Computed values

compound  symmetry  method  mean imaginary dielectric constant ε₂ due to interband transitions at wavelengths of 800 to 2500 nm
Y3Ru2Ge3  Cmcm  r²SCAN  26